First-principles data

Task: estimate the r²SCAN result for Hf4GaC2 (Cmcm).
Answer: minimum matching area on 4H-SiC(0001) within 2% lattice mismatch 156 Å² and in-plane strain for the closest simple match to a 4H-SiC(0001) substrate 8.7 %

Q: What does r²SCAN give for BaY2Si2O7F2 (P-1)?
A: The minimum matching area on 4H-SiC(0001) within 2% lattice mismatch is 246 Å² and the in-plane strain for the closest simple match to a 4H-SiC(0001) substrate is 19.1 %.

Task: estimate the r²SCAN result for SrYF5 (C2/c).
Answer: minimum matching area on 4H-SiC(0001) within 2% lattice mismatch 139 Å² and in-plane strain for the closest simple match to a 4H-SiC(0001) substrate 24.2 %

Task: estimate the r²SCAN result for CsY2F7 (Cmmm).
Answer: minimum matching area on 4H-SiC(0001) within 2% lattice mismatch 98 Å² and in-plane strain for the closest simple match to a 4H-SiC(0001) substrate 12.0 %